Simulation summary

LDA on r2SCAN geometries run on AlSb (F-43m), antiphase boundary on (110), with 2×10²⁰ free holes per cm³ (remark: not checked against measurements) finished: fault energy per unit area = 393 mJ/m²
HSE06 on r2SCAN geometries run on cubic InSb (F-43m, no. 216), intrinsic-type stacking fault on the (111) plane, in-plane biaxial strain of +2% (positive = tensile) (remark: not checked against measurements; the cell has little or no gap) finished: fault energy per unit area = 38.1 mJ/m²
PBEsol on r2SCAN geometries run on SiC (P63mc), double Shockley stacking fault (6,2) on (0001), 4H polytype, Zhdanov numbers counted towards the Si face, with 10×10²⁰ free holes per cm³ (remark: not checked against measurements) finished: fault energy per unit area = 25.4 mJ/m²
RPBE on r2SCAN geometries run on CuZn (Pm-3m), antiphase boundary on (112), with a shift of 1/2[11-1] (remark: the same calculation in r2SCAN missed its lab check) finished: fault energy per unit area = 101 mJ/m²
LDA on r2SCAN geometries run on cubic Cu3Pt (Pm-3m, no. 221), anti-phase boundary on the (001) plane, one half-crystal displaced by 1/2[110] relative to the other (remark: the same calculation in r2SCAN missed its lab check) finished: fault energy per unit area = -10.1 mJ/m²
r2SCAN run on InP (F-43m), intrinsic stacking fault on (111), under 3% tensile strain along the plane's normal, counting the work against that constant stress (remark: not checked against measurements) finished: fault energy per unit area = 14.9 mJ/m²
r2SCAN run on cubic Pt3Ti (Pm-3m, no. 221), anti-phase boundary on the (111) plane, one half-crystal displaced by 1/2[1-10] relative to the other (remark: this method missed its lab check) finished: fault energy per unit area = 249 mJ/m²
PBEsol on r2SCAN geometries run on cubic HfC (Fm-3m, no. 225), (111) coherent twin boundary with a cation twin plane (remark: not checked against measurements) finished: fault energy per unit area = 820 mJ/m²
PBEsol on r2SCAN geometries run on BeO (P63mc), inversion domain boundary of the type IDB* on (10-10), under 2% tensile biaxial strain in the plane (remark: not checked against measurements) finished: fault energy per unit area = 149 mJ/m²
LDA on r2SCAN geometries run on hexagonal Ge (P6_3/mmc, no. 194), I3 (T2) fault on the (0001) plane (remark: not checked against measurements) finished: fault energy per unit area = -85.1 mJ/m²
RPBE on r2SCAN geometries run on intrinsic stacking fault on the (111) plane of an fcc Au0.5Pd0.5 random solid solution, in the absence of segregation (remark: the same calculation in r2SCAN missed its lab check) finished: stacking-fault energy γSF = 89.3 mJ/m²
LDA on r2SCAN geometries run on cubic InAs (F-43m, no. 216), intrinsic-type stacking fault on the (111) plane, n = 2×10²⁰ cm⁻³ (remark: not checked against measurements) finished: fault energy per unit area = 37.0 mJ/m²
LDA on r2SCAN geometries run on cubic Ir (Fm-3m, no. 225), CTB on (111), in-plane biaxial strain of +2% (positive = tensile) (remark: not checked against measurements) finished: fault energy per unit area = 159 mJ/m²
r2SCAN run on GaAs (F-43m), intrinsic stacking fault on (111) finished: fault energy per unit area = 53.2 mJ/m², unrelaxed fault energy = 54.8 mJ/m²
r2SCAN run on hexagonal ZnO (P6_3mc, no. 186), growth-type intrinsic stacking fault (I1) on (0001), in-plane biaxial strain of +2% (positive = tensile) (remark: not checked against measurements) finished: fault energy per unit area = 51.0 mJ/m²
LDA on r2SCAN geometries run on cubic RuAl (Pm-3m, no. 221), anti-phase boundary on the (110) plane, displacement vector 1/2[1-11], after lateral sliding from the ideal structure, 3% compressive strain normal to the plane, including work against that constant stress (remark: the same calculation in r2SCAN missed its lab check) finished: fault energy per unit area = 820 mJ/m²